Simulation summary

- hydroxylated α-cristobalite SiO2(101) (single silanols, 4.9 OH/nm²), band of the bend of OH bonded to Si (the lower in wavenumber of 2 such; one mode per cell) at the reacting site after the step O-SiMe3* + ZrCp(NMe2)3 → O-Zr(C5H5)(NMe2)2* + SiMe3(NMe2) (earlier: SiMe3(NMe2) binds at O-H and loses NMe2 as HNMe2), cell covering 1.6 square nanometres: r²SCAN+rVV10 (remark: not checked against measurements; the product may have lower forms) infrared intensity (per cell, field normal to the surface) 3.2 km/mol